compound  symmetry  theory  net magnetic moment [μB per atom]
CrRu2Ga  Fm-3m, no. 225  PBEsol+SOC  0.29